DFT results

AlN(101̄0) (clean surface), reaction AsH3(g) → AsH2* + H* (dissociative adsorption; AsH2 goes to the Al atom and H to the N atom) at two top atoms that face each other across a trough (bare Al and bare N), 1.23 nm² cell
functional: r²SCAN+rVV10
remark: this method missed its lab check on barriers
activation barrier (from the adsorbed state): 0.29 eV
transition-state energy (relative to the separated reactants): -0.68 eV
reverse barrier: 1.29 eV

Co (space group P63/mmc), free-standing 2.38 nm thick (0001) film, 12 atomic layers
functional: RPBE on rescaled PBEsol geometries
largest atomic magnetic moment: 1.76 μB
lowest atomic magnetic moment (negative if opposed to the largest): 1.66 μB
net sum of the atomic magnetic moments (per 12-atom cell): 20.20 μB